Task: estimate the HISS + transition-state theory with a kT/h prefactor result for a near-interface oxygen vacancy in the Al$_2$O$_3$/Ga-terminated GaSb(001) stack (0.2 Å into the amorphous Al2O3 from interface 1, the upper cation-terminated (001) face of GaSb against Al2O3, total charge +1, reaction: H in the O vacancy → the vacancy + H on a nearby anion) (remark: one path at one site in one model; the products have a lower arrangement; not checked against measurements).
Answer: log10 of the ZPE-corrected reverse rate constant in s⁻¹ at 125 °C 5.2 and log10 of the ZPE-corrected reverse rate constant in s⁻¹ at 400 °C 8.6

Task: estimate the PBEsol ΔSCF on r²SCAN+rVV10 geometries result for a C atom (bonded to 3 H and N; one of 6 alike) of intact adsorbed HfCp(NMe2)3 on bare Ir(111) (coverage 0.98 per nm²) (remark: not checked against measurements; partly dissociated, with a bond stretched by over 18%).
Answer: E$_B$(C 1s) + Φ(adsorbate-free surface) − E$_B$(C 1s, C bonded to 3 H and N in gas-phase HfCp(NMe2)3) -0.19 eV

Q: What does PBEsol on HSE06 geometries give for a Ca-for-Al substitution adjacent to a C-for-O substitution in corundum (Al$_2$O$_3$) (charge -1, spin 1, about C1 symmetry, nucleus: Al with 5 O at 1.86 to 2.01 Å and 1 C at 1.94 Å, 1.94 Å from the atom with the most spin)?
A: The aluminum-27 nuclear quadrupole coupling eQV_zz/h is -9.67 MHz and the ∫(ρ↑ − ρ↓) dV over the atom's Voronoi cell is 0.052 electrons.

Q: What does HSE06 give for a N-for-O substitution adjacent to a Ca-for-Ga substitution in beta-Ga$_2$O$_3$ (charge +3, spin 1/2, on the O site with 3 Ga at a mean 1.91 Å and the Ga site with 6 O at a mean 2.00 Å, about C1 symmetry, nucleus: Ga with 4 O at 1.78 to 2.02 Å, 2.76 Å from the atom with the most spin) (remark: the isotropic part lacks core polarization)?
A: The ⁶⁹Ga A-tensor eigenvalue of least magnitude is 46.1 MHz, the gallium-69 hyperfine parameter along the principal axis of second-strongest coupling is 46.7 MHz and the ⁶⁹Ga A-tensor eigenvalue of largest magnitude is 64.1 MHz.

Task: estimate the r²SCAN on HSE06 geometries result for an O-site vacancy adjacent to a La-for-Hf substitution in hafnon (HfSiO$_4$) (charge -2, spin 1/2, about Cs symmetry, nucleus: O with 1 Si at 1.62 Å, 1 Hf at 2.08 Å and 1 La at 2.48 Å, 5.16 Å from the atom with the most spin, mean of 2 alike) (remark: in a test radical the isotropic part was over 25% off the all-electron value).
Answer: isotropic hyperfine interaction with the oxygen-17 nucleus -9.81 MHz and axial component of the ¹⁷O hyperfine tensor, (A∥ − A$_{iso}$)/2 -2.19 MHz

Task: estimate the PBEsol result for Mg-doped monoclinic Hf$_{0.75}$Zr$_{0.25}$O$_2$ (P21/c) with Mg on 6.25% of cation sites and charge-compensating vacancies on 3.12% of O sites (unstressed, disorder represented by a single Hf$_{23}$Zr$_7$Mg$_2$O$_{62}$ quasirandom cell) (remark: not checked against measurements).
Answer: ε$_∞$ (mean) 4.88

Q: What does r²SCAN+rVV10 on rev-vdW-DF2 geometries give for an ordered monolayer of the thiol C6H5F9S (R-SH → RS* + ½ H2, R = 1H,1H,2H,2H-perfluorohexyl) on clean Ta(110) (2.61 molecules/nm², 1 per cell) (remark: this kind of calculation missed its lab check; such changes were mostly too negative)?
A: The work function change upon coating is -1.08 eV.

Q: What does HSE06 give for a P-for-Si substitution adjacent to a Mg-for-Si substitution in low quartz (SiO$_2$) (spin state with total moment 1 μB for defect charge +2 and 0 μB for defect charge +1) (remark: it has rearranged away from the named sites)?
A: The mass-weighted lattice relaxation ΔQ between the +2 and +1 charge states is 3.33 amu^½ Å and the maximum ionic displacement between the +2 and +1 charge states is 0.44 angstrom.